Calculated properties

AgAlTe₂ (Pmn2₁), (100) plane strained biaxially by -0.8%; rev-vdW-DF2; mean density of states in a window of roughly ±0.2 eV centred on EF 0.036 states/eV per atom; energy difference ΔE with respect to the unstrained lattice 0.819 meV/atom; mean biaxial stress (tension positive) -0.495 GPa
W2Ru2CuAl3 (P4mm); GGA-PBEsol; mean density of states in a window of roughly ±0.2 eV centred on EF 0.631 states/eV per atom; isotropic shear modulus μ (Hill approximation) 76.07 GPa; Hill Young's modulus EH 200.7 GPa; C11 220.8 GPa; C12 153.2 GPa; C13 160.6 GPa
Nb (Fddd), pressurized to 9 GPa; GAM; mean density of states in a window of roughly ±0.2 eV centred on EF 1.144 states/eV per atom; Fermi velocity averaged over the Fermi surface 5.120 10⁵ m/s
YHfZn₄ (P4/mmm), cell parameters taken from YHfCu₄; HSE; mean density of states in a window of roughly ±0.2 eV centred on EF 0.584 states/eV per atom
RbNaGa₂Si₂ (P4mm); GGA-PBEsol (remark: doubtful); mean density of states in a window of roughly ±0.2 eV centred on EF 0.140 states/eV per atom
RuAu (P4/nmm), cell parameters taken from NiAu; OFR2; mean density of states in a window of roughly ±0.2 eV centred on EF 0.906 states/eV per atom; Fermi velocity averaged over the Fermi surface 3.733 10⁵ m/s
CrNi₃Zn₂ (P4/mmm), cell parameters taken from MoNi₃Zn₂; DFT-LDA; mean density of states in a window of roughly ±0.2 eV centred on EF 0.749 states/eV per atom
EuAg₂Zn₂ (I4/mmm); DFT-LDA; mean density of states in a window of roughly ±0.2 eV centred on EF 0.849 states/eV per atom; spin polarization around the Fermi energy 40.64 %; largest single-site spin moment (m_max) 6.685 μ_B
BaSrAl4 (F-43m); r2SCAN+D3(BJ); mean density of states in a window of roughly ±0.2 eV centred on EF 0.483 states/eV per atom
MoIr2Cu (P4/mmm); r2SCAN+rVV10; mean density of states in a window of roughly ±0.2 eV centred on EF 0.833 states/eV per atom; Fermi velocity averaged over the Fermi surface 5.209 10⁵ m/s
Sc3MgO (Pm-3m); MS0; mean density of states in a window of roughly ±0.2 eV centred on EF 0.533 states/eV per atom
TaRuRhNi (Pmmm); WC; mean density of states in a window of roughly ±0.2 eV centred on EF 0.863 states/eV per atom; Fermi velocity averaged over the Fermi surface 3.429 10⁵ m/s
half-Heusler MgNiSb; HSE; mean density of states in a window of roughly ±0.2 eV centred on EF 0.376 states/eV per atom; Fermi velocity averaged over the Fermi surface 8.612 10⁵ m/s
Rh₃As₂ (P3̄m1); GGA-PBEsol; mean density of states in a window of roughly ±0.2 eV centred on EF 1.061 states/eV per atom
HfPd₃Au₂ (Cmmm); BEEF-vdW; mean density of states in a window of roughly ±0.2 eV centred on EF 0.318 states/eV per atom
Ag5Sn (P-62m); vdW-DF-cx; mean density of states in a window of roughly ±0.2 eV centred on EF 0.316 states/eV per atom